Computed values

Task: estimate the RPBE on rescaled r2SCAN geometries result for the defect pair of chlorine and off-center fluorine, each replacing one molybdenum atom, in molybdenum (Mo) in Im-3m (supercell with 108 lattice sites) (remark: not checked against measurements; may include binding to the vacancy beside F; the two sharing one site, which wasn't tried, may be lower; the interaction reaches far, so further shells and periodic images may matter; only an order of magnitude, with no vibrational entropy).
Answer: log10 of the equilibrium association constant K = [XY]/([X][Y]) in dilute solution at 100 °C (pair and free-solute concentrations per host atom) 21.3 and log10 of the equilibrium association constant K = [XY]/([X][Y]) in dilute solution at 400 °C (pair and free-solute concentrations per host atom) 11.8

Task: estimate the RPBE on rescaled r2SCAN geometries result for the Ta_Al-O_i pair in aluminum (Al) in Fm-3m (supercell with 108 lattice sites) (remark: not checked against measurements; the interaction reaches far, so further shells and periodic images may matter; only an order of magnitude, with no vibrational entropy).
Answer: log10 of the equilibrium association constant K = [XY]/([X][Y]) in dilute solution at 100 °C (pair and free-solute concentrations per host atom) 2.2 and log10 of the equilibrium association constant K = [XY]/([X][Y]) in dilute solution at 400 °C (pair and free-solute concentrations per host atom) 1.7

Q: What does PBEsol on rescaled r2SCAN geometries give for the C-Cl pair, with C interstitial and Cl substituting off-center for Ru, in ruthenium (Ru) in P6$_{3}$/mmc (supercell with 96 lattice sites) (remark: not checked against measurements; may include binding to the vacancy beside Cl; the interaction reaches far, so further shells and periodic images may matter; only an order of magnitude, with no vibrational entropy)?
A: The log10 of the equilibrium association constant K = [XY]/([X][Y]) in dilute solution at 100 °C (pair and free-solute concentrations per host atom) is 8.0 and the log10 of the equilibrium association constant K = [XY]/([X][Y]) in dilute solution at 400 °C (pair and free-solute concentrations per host atom) is 4.6.